Relaxed structures from a DFT study of Pb on Ge's site at the 30° Shockley partial in Ge (Fd-3m)

They can include metastable forms and reference structures, such as a clean host or a free molecule. Learned potentials proposed many of the starting structures, and made any amorphous part.

The defect in the dipole's cell (Ge575Pb), relaxed in r2SCAN:
576
Lattice="21.4749 -19.7064 0.976 20.3655 19.7064 -0.8394 0 0 16.0607" pbc="T T T"
Ge 12.495 9.421 -0.345
Ge 28.799 10.253 -0.294
Ge 17.221 6.143 -0.163
Ge 24.203 6.104 -0.156
Ge 26.501 6.956 -0.195
Ge 26.51 9.409 -0.219
Ge 14.827 10.236 -0.229
Ge 21.849 10.231 -0.186
Ge 14.877 12.706 -0.192
Ge 21.944 2.856 -0.055
Ge 17.278 3.685 -0.095
Ge 19.544 6.955 -0.138
Ge 19.525 9.412 -0.148
Ge 21.857 12.694 -0.113
Ge 17.219 13.518 -0.124
Ge 24.171 13.516 -0.146
Ge 24.205 15.974 -0.075
Ge 17.278 15.982 -0.047
Ge 19.611 16.834 -0.036
Ge 19.746 -0.419 0.086
Ge 15.199 0.404 0.072
Ge 22.044 0.401 0.062
Ge 12.934 -0.43 0.153
Ge 12.971 -2.9 0.286
Ge 26.891 -2.867 0.267
Ge 29.328 -6.949 0.425
Ge 10.751 -6.302 0.459
Ge 31.662 -6.091 0.526
Ge 10.743 -3.896 0.458
Ge 31.668 -3.594 0.465
Ge 8.414 -7.023 0.583
Ge 6.142 -2.894 0.702
Ge 34.039 -2.832 0.879
Ge 6.203 -0.407 0.878
Ge 3.947 0.433 0.976
Ge 41.29 -0.406 1.104
Ge 39.005 0.427 1.172
Ge 4.232 2.89 1.203
Ge 34.262 -0.384 1.348
Ge 6.601 3.691 1.281
Ge 6.646 6.157 1.368
Ge 34.564 3.769 1.496
Ge 34.586 6.208 1.539
Ge 8.995 6.94 1.579
Ge 11.341 10.269 1.64
Ge 32.259 3 1.718
Ge 13.705 6.133 1.745
Ge 29.961 7.01 1.67
Ge 23.093 9.345 1.712
Ge 29.949 9.449 1.694
Ge 9.599 -0.654 1.792
Ge 11.431 2.808 1.752
Ge 13.75 3.667 1.83
Ge 27.671 6.151 1.802
Ge 23.044 6.912 1.844
Ge 16.032 6.955 1.826
Ge 15.991 9.421 1.788
Ge 18.308 10.235 1.831
Ge 25.361 10.224 1.79
Ge 25.313 12.678 1.841
Ge 18.457 2.859 1.938
Ge 25.421 2.86 1.925
Ge 20.771 3.679 1.942
Ge 27.713 3.697 1.859
Ge 20.711 6.137 1.88
Ge 18.371 12.701 1.89
Ge 20.688 13.562 1.882
Ge 30.092 -0.394 2.018
Ge 25.555 0.405 2.017
Ge 20.741 16.011 1.959
Ge 23.075 16.814 1.956
Ge 16.285 -0.422 2.134
Ge 23.253 -0.419 2.06
Ge 11.747 0.381 2.133
Ge 18.586 0.405 2.091
Ge 18.762 -16.809 2.194
Ge 21.087 -15.982 2.172
Ge 21.138 -13.524 2.248
Ge 21.068 -3.69 2.209
Ge 16.421 -2.877 2.225
Ge 23.381 -2.873 2.213
Ge 16.527 -12.685 2.306
Ge 23.464 -12.706 2.264
Ge 16.527 -10.235 2.333
Ge 23.48 -10.245 2.296
Ge 18.838 -9.417 2.293
Ge 25.809 -9.432 2.344
Ge 18.813 -6.963 2.279
Ge 25.798 -6.968 2.323
Ge 14.173 -6.165 2.346
Ge 21.126 -6.146 2.268
Ge 14.128 -3.712 2.292
Ge 28.086 -3.683 2.319
Ge 28.127 -6.148 2.404
Ge 9.583 -3.011 2.432
Ge 30.406 -2.821 2.398
Ge 32.241 0.643 2.357
Ge 30.488 -10.28 2.51
Ge 11.9 -9.461 2.457
Ge 11.883 -7.022 2.48
Ge 32.841 -6.95 2.57
Ge 7.256 -6.218 2.611
Ge 7.278 -3.777 2.655
Ge 35.19 -6.164 2.781
Ge 7.58 0.382 2.799
Ge 35.238 -3.696 2.868
Ge 37.607 -2.893 2.946
Ge 2.831 -0.42 2.977
Ge 0.546 0.422 3.038
Ge 37.894 -0.434 3.173
Ge 35.637 0.401 3.272
Ge 7.801 2.829 3.269
Ge 35.699 2.887 3.449
Ge 10.174 6.081 3.624
Ge 33.431 7.012 3.567
Ge 10.171 3.585 3.685
Ge 31.1 3.885 3.692
Ge 31.094 6.291 3.691
Ge 12.508 6.938 3.725
Ge 12.507 9.423 3.679
Ge 28.791 10.234 3.734
Ge 26.511 6.962 3.821
Ge 26.481 9.412 3.815
Ge 14.842 10.24 3.802
Ge 14.869 12.713 3.83
Ge 14.936 2.839 3.883
Ge 28.871 2.888 3.865
Ge 17.255 3.655 3.923
Ge 24.255 3.679 3.931
Ge 17.192 6.107 3.853
Ge 24.205 6.136 3.876
Ge 19.507 6.916 3.881
Ge 19.347 9.354 3.862
Pb 21.843 10.235 3.866
Ge 21.861 12.881 3.903
Ge 17.208 13.523 3.899
Ge 24.206 13.558 3.87
Ge 24.247 16.007 3.935
Ge 28.906 0.418 3.998
Ge 21.951 2.861 3.959
Ge 17.267 15.985 3.981
Ge 19.604 16.817 4.001
Ge 19.794 -0.414 4.088
Ge 26.642 -0.419 4.078
Ge 15.066 0.391 4.122
Ge 22.093 0.406 4.065
Ge 22.219 -16.813 4.172
Ge 17.634 -15.975 4.227
Ge 24.559 -15.985 4.195
Ge 17.594 -3.695 4.233
Ge 24.56 -3.697 4.245
Ge 19.897 -2.869 4.205
Ge 12.76 -0.463 4.233
Ge 17.671 -13.519 4.294
Ge 24.618 -13.524 4.275
Ge 19.987 -12.699 4.265
Ge 26.958 -12.714 4.341
Ge 19.994 -10.241 4.296
Ge 15.37 -9.42 4.35
Ge 22.313 -9.425 4.3
Ge 15.346 -6.971 4.342
Ge 22.292 -6.967 4.285
Ge 24.614 -6.154 4.314
Ge 17.651 -6.148 4.288
Ge 12.968 -2.908 4.309
Ge 26.876 -2.866 4.285
Ge 13.073 -10.264 4.432
Ge 26.983 -10.244 4.366
Ge 29.333 -6.95 4.439
Ge 29.322 -9.433 4.488
Ge 10.699 -6.176 4.484
Ge 31.672 -6.095 4.537
Ge 10.681 -3.714 4.492
Ge 31.686 -3.601 4.473
Ge 8.406 -7.025 4.601
Ge 6.201 -2.904 4.708
Ge 6.409 -0.443 4.824
Ge 34.076 -2.856 4.876
Ge 4.1 0.411 4.941
Ge 32.312 0.637 4.924
Ge 41.226 -0.418 5.172
Ge 38.94 0.42 5.246
Ge 4.255 2.88 5.207
Ge 34.449 -0.423 5.254
Ge 6.616 3.68 5.277
Ge 6.655 6.15 5.373
Ge 34.586 3.778 5.477
Ge 34.594 6.214 5.548
Ge 32.292 2.989 5.598
Ge 9 6.938 5.59
Ge 29.956 7.015 5.739
Ge 29.949 9.452 5.738
Ge 11.339 10.271 5.657
Ge 11.399 2.79 5.784
Ge 13.694 6.121 5.768
Ge 27.665 6.154 5.829
Ge 16.026 6.947 5.845
Ge 15.989 9.415 5.838
Ge 30.267 -0.368 5.925
Ge 25.416 2.861 5.95
Ge 13.732 3.649 5.852
Ge 27.706 3.7 5.869
Ge 20.713 6.137 5.897
Ge 23.046 6.909 5.91
Ge 18.31 10.229 5.891
Ge 25.354 10.219 5.86
Ge 18.376 12.695 5.896
Ge 25.306 12.673 5.869
Ge 20.692 13.562 5.939
Ge 18.461 2.859 5.95
Ge 20.773 3.68 5.955
Ge 23.088 9.342 6.016
Ge 20.75 16.01 6.005
Ge 23.087 16.817 5.965
Ge 16.323 -0.423 6.099
Ge 23.225 -0.42 6.108
Ge 18.613 0.406 6.074
Ge 25.516 0.406 6.081
Ge 18.753 -16.813 6.218
Ge 21.078 -15.981 6.195
Ge 21.065 -3.691 6.227
Ge 16.426 -2.878 6.232
Ge 23.376 -2.874 6.231
Ge 21.133 -13.523 6.266
Ge 16.532 -12.68 6.315
Ge 23.459 -12.701 6.282
Ge 16.529 -10.232 6.347
Ge 23.48 -10.239 6.312
Ge 18.839 -9.416 6.309
Ge 18.811 -6.963 6.299
Ge 25.805 -6.96 6.337
Ge 21.124 -6.146 6.286
Ge 14.134 -3.715 6.313
Ge 28.103 -3.665 6.328
Ge 11.572 0.355 6.257
Ge 11.901 -9.465 6.443
Ge 25.811 -9.425 6.361
Ge 11.887 -7.028 6.443
Ge 14.179 -6.168 6.354
Ge 28.138 -6.136 6.414
Ge 30.437 -2.804 6.398
Ge 30.489 -10.282 6.525
Ge 32.835 -6.949 6.592
Ge 7.247 -6.225 6.633
Ge 9.55 -3.001 6.585
Ge 7.255 -3.786 6.704
Ge 35.18 -6.159 6.809
Ge 35.224 -3.688 6.904
Ge 2.9 -0.417 6.937
Ge 7.394 0.418 6.93
Ge 37.585 -2.883 6.975
Ge 0.612 0.422 7.01
Ge 37.742 -0.414 7.24
Ge 9.528 -0.648 7.259
Ge 7.764 2.85 7.307
Ge 35.44 0.45 7.357
Ge 35.656 2.916 7.473
Ge 10.163 6.084 7.644
Ge 33.435 7.012 7.58
Ge 10.152 3.591 7.709
Ge 31.158 3.698 7.69
Ge 31.143 6.161 7.697
Ge 12.5 6.937 7.744
Ge 12.495 9.421 7.7
Ge 26.5 6.957 7.843
Ge 26.509 9.409 7.849
Ge 14.827 10.235 7.828
Ge 28.799 10.253 7.761
Ge 14.876 12.706 7.841
Ge 29.074 0.443 7.949
Ge 14.963 2.852 7.896
Ge 28.871 2.89 7.873
Ge 17.278 3.685 7.936
Ge 17.221 6.143 7.867
Ge 24.203 6.104 7.913
Ge 19.544 6.955 7.899
Ge 19.525 9.412 7.88
Ge 21.849 10.231 7.925
Ge 21.857 12.694 7.915
Ge 17.218 13.518 7.906
Ge 24.171 13.516 7.891
Ge 21.943 2.856 7.977
Ge 24.255 3.659 7.961
Ge 17.279 15.981 7.987
Ge 24.205 15.974 7.956
Ge 19.612 16.832 8.022
Ge 19.745 -0.419 8.117
Ge 26.767 -0.416 8.059
Ge 15.199 0.404 8.103
Ge 22.044 0.401 8.093
Ge 22.234 -16.813 8.18
Ge 17.614 -15.979 8.246
Ge 24.572 -15.987 8.2
Ge 17.586 -3.693 8.25
Ge 19.889 -2.873 8.222
Ge 12.934 -0.43 8.184
Ge 17.662 -13.521 8.31
Ge 24.625 -13.526 8.283
Ge 19.98 -12.701 8.283
Ge 19.995 -10.242 8.311
Ge 22.314 -9.424 8.316
Ge 22.298 -6.965 8.299
Ge 17.64 -6.148 8.305
Ge 24.621 -6.149 8.327
Ge 24.568 -3.69 8.257
Ge 12.971 -2.9 8.317
Ge 26.891 -2.867 8.296
Ge 26.965 -12.722 8.351
Ge 26.984 -10.25 8.379
Ge 13.056 -10.247 8.448
Ge 15.364 -9.427 8.366
Ge 15.335 -6.977 8.36
Ge 29.321 -9.434 8.502
Ge 29.327 -6.95 8.455
Ge 10.75 -6.302 8.491
Ge 10.743 -3.896 8.491
Ge 31.668 -3.595 8.495
Ge 8.414 -7.022 8.615
Ge 31.662 -6.091 8.557
Ge 6.143 -2.894 8.733
Ge 34.039 -2.833 8.909
Ge 6.202 -0.408 8.909
Ge 3.947 0.432 9.009
Ge 41.29 -0.408 9.148
Ge 39.005 0.426 9.204
Ge 4.231 2.89 9.235
Ge 6.6 3.689 9.313
Ge 34.263 -0.385 9.379
Ge 6.645 6.156 9.4
Ge 34.564 3.769 9.526
Ge 34.587 6.207 9.569
Ge 8.993 6.94 9.611
Ge 32.26 2.998 9.747
Ge 29.964 7.009 9.703
Ge 29.964 9.448 9.733
Ge 11.334 10.269 9.676
Ge 9.599 -0.654 9.826
Ge 11.433 2.81 9.784
Ge 13.709 6.136 9.777
Ge 27.673 6.15 9.837
Ge 16.024 9.423 9.838
Ge 13.753 3.67 9.862
Ge 27.715 3.695 9.891
Ge 20.715 6.135 9.915
Ge 23.03 6.949 9.904
Ge 16.038 6.959 9.859
Ge 23.007 9.406 9.91
Ge 18.356 10.236 9.884
Ge 25.321 10.225 9.851
Ge 18.375 12.699 9.917
Ge 25.316 12.675 9.877
Ge 20.702 13.519 9.932
Ge 30.093 -0.396 10.047
Ge 25.427 2.848 9.964
Ge 18.459 2.862 9.968
Ge 20.772 3.678 9.973
Ge 20.752 15.98 10.008
Ge 23.075 16.809 9.989
Ge 23.254 -0.421 10.09
Ge 18.587 0.408 10.122
Ge 25.558 0.396 10.051
Ge 18.762 -16.809 10.224
Ge 21.086 -15.983 10.203
Ge 21.068 -3.691 10.239
Ge 23.381 -2.874 10.243
Ge 16.287 -0.419 10.165
Ge 11.748 0.383 10.164
Ge 21.137 -13.524 10.278
Ge 16.528 -12.685 10.336
Ge 23.463 -12.707 10.294
Ge 23.479 -10.245 10.326
Ge 18.839 -9.417 10.322
Ge 18.814 -6.964 10.309
Ge 21.126 -6.146 10.298
Ge 14.13 -3.71 10.322
Ge 28.086 -3.685 10.348
Ge 16.422 -2.875 10.256
Ge 16.53 -10.235 10.361
Ge 25.807 -9.432 10.373
Ge 25.797 -6.969 10.353
Ge 14.175 -6.164 10.377
Ge 28.126 -6.149 10.433
Ge 30.405 -2.822 10.427
Ge 32.241 0.642 10.387
Ge 30.483 -10.28 10.544
Ge 11.911 -9.46 10.491
Ge 11.886 -7.021 10.511
Ge 9.582 -3.011 10.464
Ge 32.84 -6.95 10.602
Ge 7.258 -6.218 10.643
Ge 7.277 -3.779 10.686
Ge 35.189 -6.163 10.814
Ge 7.577 0.375 10.833
Ge 35.236 -3.696 10.9
Ge 37.605 -2.894 10.979
Ge 2.829 -0.423 11.009
Ge 0.547 0.425 11.073
Ge 37.893 -0.436 11.205
Ge 35.637 0.401 11.303
Ge 7.8 2.824 11.302
Ge 35.699 2.886 11.479
Ge 33.435 7.011 11.597
Ge 10.171 3.583 11.716
Ge 31.103 3.883 11.722
Ge 10.173 6.08 11.654
Ge 31.099 6.289 11.721
Ge 12.51 9.423 11.709
Ge 12.508 6.938 11.756
Ge 26.486 9.416 11.845
Ge 14.849 10.241 11.833
Ge 28.797 10.235 11.763
Ge 14.949 2.854 11.914
Ge 28.875 2.885 11.895
Ge 17.217 6.139 11.884
Ge 24.204 6.132 11.906
Ge 19.541 6.955 11.912
Ge 26.51 6.964 11.852
Ge 19.524 9.415 11.895
Ge 21.845 10.235 11.899
Ge 14.872 12.714 11.861
Ge 21.859 12.695 11.929
Ge 17.213 13.519 11.929
Ge 24.179 13.514 11.9
Ge 28.907 0.414 12.028
Ge 21.953 2.859 11.99
Ge 17.272 3.679 11.954
Ge 24.257 3.675 11.962
Ge 17.267 15.981 12.012
Ge 24.225 15.974 11.965
Ge 19.605 16.81 12.031
Ge 19.796 -0.414 12.119
Ge 26.646 -0.429 12.108
Ge 22.095 0.405 12.095
Ge 22.219 -16.811 12.204
Ge 24.559 -15.984 12.226
Ge 19.898 -2.869 12.235
Ge 15.074 0.402 12.152
Ge 17.634 -15.976 12.258
Ge 17.672 -13.52 12.324
Ge 24.617 -13.524 12.306
Ge 19.986 -12.699 12.295
Ge 19.994 -10.241 12.326
Ge 22.313 -9.426 12.33
Ge 22.292 -6.968 12.316
Ge 24.614 -6.156 12.344
Ge 17.653 -6.148 12.318
Ge 17.596 -3.694 12.263
Ge 24.56 -3.698 12.275
Ge 12.972 -2.903 12.339
Ge 26.878 -2.873 12.316
Ge 12.767 -0.455 12.263
Ge 26.956 -12.714 12.372
Ge 26.979 -10.244 12.397
Ge 15.378 -9.42 12.38
Ge 15.348 -6.97 12.372
Ge 13.084 -10.264 12.462
Ge 29.316 -9.433 12.519
Ge 29.332 -6.95 12.469
Ge 10.703 -6.174 12.515
Ge 10.684 -3.711 12.522
Ge 31.684 -3.601 12.503
Ge 8.41 -7.023 12.631
Ge 31.67 -6.094 12.568
Ge 6.184 -2.926 12.739
Ge 34.073 -2.855 12.906
Ge 6.399 -0.458 12.854
Ge 4.098 0.409 12.971
Ge 32.312 0.636 12.954
Ge 41.226 -0.423 13.203
Ge 4.254 2.878 13.237
Ge 34.449 -0.422 13.285
Ge 38.941 0.418 13.277
Ge 6.614 3.679 13.307
Ge 6.654 6.15 13.402
Ge 34.587 3.777 13.508
Ge 32.293 2.988 13.63
Ge 34.595 6.213 13.579
Ge 8.999 6.938 13.619
Ge 11.334 10.271 13.682
Ge 11.402 2.792 13.813
Ge 13.698 6.124 13.796
Ge 29.959 7.014 13.767
Ge 29.963 9.451 13.759
Ge 13.736 3.652 13.882
Ge 27.709 3.698 13.897
Ge 20.718 6.135 13.924
Ge 27.668 6.152 13.855
Ge 23.032 6.948 13.91
Ge 16.031 6.95 13.874
Ge 16.022 9.416 13.85
Ge 23.005 9.405 13.88
Ge 18.356 10.231 13.901
Ge 25.319 10.222 13.862
Ge 18.379 12.693 13.93
Ge 25.31 12.671 13.895
Ge 20.706 13.518 13.947
Ge 30.268 -0.369 13.956
Ge 25.422 2.848 13.971
Ge 18.464 2.863 13.98
Ge 20.775 3.679 13.984
Ge 20.76 15.979 14.016
Ge 23.086 16.811 13.993
Ge 16.325 -0.421 14.129
Ge 23.226 -0.422 14.138
Ge 18.615 0.409 14.103
Ge 25.52 0.397 14.108
Ge 18.753 -16.814 14.249
Ge 21.077 -15.978 14.226
Ge 21.132 -13.521 14.297
Ge 16.533 -12.68 14.346
Ge 23.459 -12.7 14.313
Ge 23.479 -10.239 14.343
Ge 18.841 -9.416 14.341
Ge 18.812 -6.963 14.33
Ge 21.124 -6.147 14.317
Ge 14.136 -3.713 14.343
Ge 21.065 -3.692 14.257
Ge 16.427 -2.876 14.262
Ge 23.376 -2.875 14.262
Ge 11.573 0.356 14.287
Ge 16.531 -10.232 14.379
Ge 25.809 -9.425 14.392
Ge 25.805 -6.96 14.368
Ge 14.181 -6.166 14.384
Ge 28.138 -6.136 14.446
Ge 28.104 -3.666 14.361
Ge 30.436 -2.804 14.429
Ge 11.911 -9.464 14.469
Ge 11.89 -7.027 14.472
Ge 30.485 -10.282 14.552
Ge 32.834 -6.948 14.62
Ge 9.549 -3 14.613
Ge 7.25 -6.224 14.663
Ge 7.254 -3.787 14.734
Ge 35.18 -6.157 14.837
Ge 35.222 -3.687 14.933
Ge 37.582 -2.884 15.003
Ge 2.898 -0.421 14.965
Ge 0.615 0.426 15.035
Ge 7.391 0.413 14.956
Ge 9.528 -0.648 15.287
Ge 37.741 -0.414 15.27
Ge 7.762 2.846 15.335
Ge 35.439 0.45 15.387
Ge 35.656 2.916 15.504
Ge 33.435 7.012 15.61
Ge 10.151 3.589 15.737
Ge 31.158 3.699 15.72
Ge 10.162 6.083 15.673
Ge 31.143 6.162 15.727
Ge 12.499 6.937 15.77
Ge 14.963 2.852 15.926
Ge 28.871 2.89 15.903
Ge 29.075 0.443 15.98
Ge 24.255 3.659 15.967
Ge 26.768 -0.416 16.09
Ge 22.235 -16.81 16.208
Ge 24.573 -15.985 16.229
Ge 17.614 -15.979 16.276
Ge 17.662 -13.521 16.342
Ge 24.625 -13.525 16.313
Ge 19.98 -12.7 16.314
Ge 19.995 -10.242 16.344
Ge 22.314 -9.423 16.348
Ge 22.298 -6.964 16.331
Ge 17.64 -6.148 16.335
Ge 17.586 -3.693 16.28
Ge 24.568 -3.689 16.289
Ge 19.889 -2.873 16.252
Ge 26.965 -12.72 16.38
Ge 26.985 -10.249 16.409
Ge 15.364 -9.427 16.397
Ge 15.335 -6.977 16.39
Ge 24.621 -6.149 16.358
Ge 13.055 -10.247 16.479
Ge 29.321 -9.434 16.532
